Calculated properties

An O atom (bonded to 2 In and 2 Ga; 3.36 Å from the defect) at an O vacancy (charge 0; the missing O was bonded to 1 In, 1 Ga and 2 Zn; nearest metals Ga at 1.3 Å, Zn at 1.8 Å, Zn at 1.9 Å, In at 2.4 Å and In at 3.3 Å) in amorphous phase of In-Ga-Zn-O with 2:3:1 cation stoichiometry was studied in DFT-r2SCAN (remark: not checked against measurements; a learned potential made the glass; with the core hole its sign may differ), where its initial-state O 1s core-level binding energy shift relative to the O average in the defect-free film equals 0.64 eV and its O 1s binding energy shift in the initial-state approximation, relative to the same atom without the defect equals -0.18 eV.